Calculated properties

According to DFT-PBEsol, Mn<sub>2</sub>Y<sub>2</sub>O<sub>7</sub> (space group Fd-3m, #227) (under biaxial strain of -0.75% in the (001) plane) has a m<sub>e</sub>* of 0.78 m₀.